Calculated properties

crystal, symmetry, system, functional, remark, result
gas-phase electron-impact dissociative ionization e + TaO(NH2)3 → Ta(NH2)3⁺ + O + 2e, -, -, CCSD(T)//ωB97X-D3(BJ), not checked against measurements, thermochemical onset at 0 K 14.07 eV
bare ruthenium(0001), -, "RuO4 adsorbed on a full inhibitor layer of N,N-dimethylaniline (bound by PhNMe2 → C8H10N* + ½ H2; 1.9 per nm²), lateral cell area: 1.57 nm²", r2SCAN+rVV10, not checked against measurements, molecular ΔE_ads (negative for binding) -2.67 eV
unimolecular decomposition of TeOCl(g) to TeO(g) and Cl(g), -, -, r2SCAN-D4//ωB97X-D3(BJ), not checked against measurements, bond dissociation energy (BDE) at 0 K 2.62 eV
gas-phase ion-pair formation e⁻ + Zn(NHtBu) → Zn⁺ + NHtBu⁻ + e⁻, -, -, PBE0-D3(BJ)//ωB97X-D3(BJ), not checked against measurements, thermochemical onset at 0 K 9.46 eV
an isolated pair of neutral Si and Pd atoms, -, "lowest electronic state found, spin-unrestricted", scalar-relativistic Hartree-Fock, unlike r2SCAN's, excess of α over β electrons at an interatomic distance of 0.9 Å 4; excess of α over β electrons at an interatomic distance of 1.4 Å 2; excess of α over β electrons at an interatomic distance of 1.5 Å 2; excess of α over β electrons at an interatomic distance of 1.6 Å 2; excess of α over β electrons at an interatomic distance of 1.8 Å 2; excess of α over β electrons at an interatomic distance of 2 Å 2
wurtzite AlN, P63mc, "Zr on Al's site next to interstitial H, in its lowest form at each charge", r²SCAN, not checked against measurements, "lowest principal value of the force dipole tensor at defect charge q = -1, Fermi level at the top of the valence band (positive when it dilates the crystal) 7.5 eV; median eigenvalue of P_ij for q = -1 and E_F = E_v (positive = lattice expansion) 22.2 eV; elastic dipole tensor, max. principal value (q = -1, E_F at VBM, > 0 for expansion) 24.6 eV"
methyl-functionalized amorphous SiO2 (model of SiOCH) with 2.8 Si-CH3/nm² and 1.4 OH/nm², -, "(dimethylamino)dimethyl(3,3,3-trifluoropropyl)silane adsorbed, lateral cell area: 1.45 nm²", optB88-vdW//r2SCAN+rVV10, not checked against measurements; one patch of a glass that a learned potential made; the slab may have a lower form, molecular ΔE_ads (negative for binding) -1.15 eV
CH3CH2OH adsorbed on the Ir(111) surface precovered with 11.6 × 10^14 F atoms/cm², -, simulation cell of 1.03 nm² in the surface plane, rev-vdW-DF2, this method missed its lab check on clean surfaces, "adsorption energy E_ads (negative = bound) -2.15 eV; E_ads − E_ads(clean surface), positive if weaker -1.36 eV"
borophosphosilicate glass with three B and two P to 14 Si (modelled as Si28B6P4O75), -, "reaction B-O + H2O → B-OH + H-O of one molecule with one B-O bond, at one 1.36 Å bond picked for a low product, with the attacked B bonded to 3 O, and the leaving O to 1 B and 1 Si at an angle of 149° to the bond", PBE0-D3(BJ) on r2SCAN+rVV10 geometries, "barely checked against measurements; the glass is a bond-switching model; probably about 0.2 eV too low, to judge by coupled cluster on molecules", transition state energy E_TS (referenced to the free gas and pristine glass) 0.77 eV; activation energy relative to the molecule's lowest-energy state next to the bond 1.26 eV
"near-interface Si dangling bond backed by three C, SiO2 on the polar faces of 4H-SiC, model 3", -, "0.7 Å deep in 4H-SiC, interface 1, Si-face (0001) 4H-SiC/SiO2", HSE, one site in one model; this method missed its lab check, "one third of the trace of the 29Si hyperfine tensor A, atom with the most spin, charge state 0 -584.0 MHz"
wurtzite GaN, -, "arsenic–arsenic defect pair (As(N)–As(N)), defect charge of +2", r²SCAN, "such values missed their lab check, which had only other elements", "initial-state Ga 2p core-level shift ΔE_B with respect to the perfect crystal for the atom at 2.0 Å from the defect centre 1.87 eV; initial-state Ga 2p BE shift vs. the perfect crystal (avg. of 4 atoms, 2.8 Å from defect center) 0.95 eV; initial-state Ga 2p BE shift vs. the perfect crystal (avg. of 2 atoms, 3.6 Å from defect center) 1.33 eV"
tetragonal polymorph of ZrO2 (P42/nmc) with 12.5% of its cation sites taken by La and 12.5% by Nb, -, "0 GPa, Zr24La4Nb4O64 quasirandom supercell, single configuration", DFT-LDA, the same calculation in r2SCAN+rVV10 missed its lab check; the polar phase is strongly distorted, total energy difference with respect to the polar Pca2_1 polymorph -51.1 meV per formula unit
amorphous Ga2O3 with one O atom replaced by F, -, "O site with original O–Ga bond lengths of 1.86, 1.94, 2.05 and 2.08 Å, E_F at the CBM, referenced to ½F2 and ½O2", HISS, "a learned potential made the glass; not checked against measurements; one site in one model; the ion has left its site, so it's more like an interstitial near a neutral vacancy", E^f (q = -1) 0.40 eV
a shorted capacitor of polar (Pca21) ZrO2 (001) between Ti(0001) electrodes, -, "8 cation planes thick, hcp Ti strained to fit the film, abrupt single-domain model, polarization counted from cubic fluorite", r2SCAN+rVV10, not checked against measurements, minimum principal strain of the electrode matched to the film (tensile positive) 3.7 %; first principal strain ε_1 of the electrode lattice-matched to the film (tension positive) 3.9 %
Σ3 (55-1)/(117)[1-10] asymmetric tilt GB in B1-MgO, -, -, GGA-PBEsol, not checked against measurements, work of separation 1.84 J/m^2
the gas-phase dissociative ionization e⁻ + W(OMe)2 → W(OMe) + OCH3⁺ (rearranged) + 2 e⁻, -, -, CCSD(T)//ωB97X-D3(BJ), not checked against measurements; a ground state's spin is unsure, thermochemical onset at 0 K 12.34 eV
AlMe3 adsorbed on β-Si3N4(10-10) with 4.5 NH2 and 4.5 NH per nm², -, "undissociated, 0.76 molecules/nm²", ωB97M-V//r2SCAN+rVV10, not checked against measurements, ΔE_ads relative to ½ Al2(CH3)6(g) -1.14 eV
Os, "P6_3/mmc, no. 194", "freestanding 1.73 nm (0001) film, at 300 K, for charge transport in the [11-20] direction in a slab of 8 atomic planes", PBEsol on rescaled r2SCAN geometries, not checked against measurements, ballistic electrical conductance per unit transverse length 29.9 G₀/nm; ballistic conductance per unit cross-sectional area 1.34 ×10¹⁵ S/m²; ballistic G/A as a fraction of the bulk value 1.13; electrical conductivity normalized to the bulk value for the same constant relaxation time 1.01
amorphous phase of InGaZnO4 (3 K/ps quench), -, "O atom (bonded to 3 In and 1 Zn at 2.03 to 2.31 Å), melt-quench model no. 7, without defects", HSE06 on r2SCAN geometries, such values missed their lab check; a learned potential made the glass, NQCC C_Q for ¹⁷O -2.97 MHz
the reaction TaCl5* + AlH3* → AlH3Cl* + TaCl4* on Al-terminated Al3Ta(110), -, -, optB88-vdW//rev-vdW-DF2, the same calculation in rev-vdW-DF2 missed its lab check, transition-state energy relative to the separately adsorbed reactants 0.57 eV
elementary step Hf(NH2)Cl4* → Hf(NH2)Cl3* + Cl* at the Hf/N-terminated (100) surface of HfN, -, -, optB88-vdW//rev-vdW-DF2, the same calculation in rev-vdW-DF2 missed its lab check; the program warned about an electronic state, "intrinsic activation energy of the surface step, from the adsorbed reactant 0.67 eV"
YAG (Y3Al5O12), Ia-3d, Sb on Y's site, HSE, -, "nearest-neighbour Sb–O distance, charge state +2 2.09 Å; antimony displacement from the lattice site in the +2 charge state 0.01 Å; nearest-neighbour Sb–O distance, charge state 0 2.33 Å; antimony displacement from the lattice site in the 0 charge state 0.02 Å"
clean (111) surface of rhodium, -, "F atom (bonded to 3 Rh of the surface; one of 2 alike) of reacted ClF3 (split into Cl (on Rh) and 3 × F (on Rh)), adsorption density 1.01 nm⁻²", r2SCAN ΔSCF on r2SCAN+rVV10 geometries, "its lab check passed, but had no case like this; other products may be lower", F 1s core-level binding energy relative to E_F (calibrated against one experimental peak) 682.62 eV
the gas-phase reaction W(NtBu)2(NEtMe)2 → W(NtBu)2(NEtMe) + NEtMe, -, -, ωB97M-V//PBE0-D3(BJ), not checked against measurements, bond dissociation enthalpy at 298 K 344.5 kJ/mol; reaction Gibbs free energy at 298 K and 1 bar 282 kJ/mol; reaction Gibbs free energy at 500 K and 1 bar 238 kJ/mol; reaction Gibbs free energy at 700 K and 1 bar 193 kJ/mol